First-principles data

According to r2SCAN+D3(BJ)-ATM, NaLiSrBr₄ in Cm, No. 8 (remark: doubtful: the cell and its end members may not have kept one structure) has an energy of mixing ΔE$_{mix}$ (reference states: Li$_{2}$SrBr$_{4}$ and Na$_{2}$SrBr$_{4}$, both in space group C2/m) of 9.481 meV/atom.